| compound | method | remark | ΔE (surface-bond-breaking vs lowest-energy intact configuration) [eV] |
|---|---|---|---|
| a 3-atom Fe cluster on bare Si(100), with buckled dimers (p(2×2)) | r2SCAN+rVV10 | this method missed its lab check; reactions weren't searched for, so a lower one may exist | -0.85 |